Formula  Symmetry  Method  Mean atomic volume [Å^3/atom]
Pt₃Cu₄Sn  C2/m  r²SCAN  14.1